Task: estimate the PET-OMat-S (machine-learned potential) result for TaNb3As2P2 (space group Cm, monoclinic) (under uniaxial strain of +0.8% in the [100] direction).
Answer: strain energy per atom 0.633 meV/atom and uniaxial tensile stress (negative in compression) 1.494 GPa